Calculated properties

Ir (Fm-3m), cleavage along a (111) plane doped with Ag at Ir sites, Ag areal density 3.91 nm⁻², i.e. 1 per 4 in-plane primitive cells, uncharged cell, interlayer spacing 2.22 Å at the cut; RPBE on rescaled r2SCAN geometries (remark: not checked against measurements); change in the rigid work of separation per Ag atom (from the pure crystal's): -0.81 eV; peak traction (in rigid separation, estimated at r2SCAN's peak opening): 32.1 GPa; relative change in the peak traction (from the pure crystal's, estimated at r2SCAN's peak opening): -14.0 %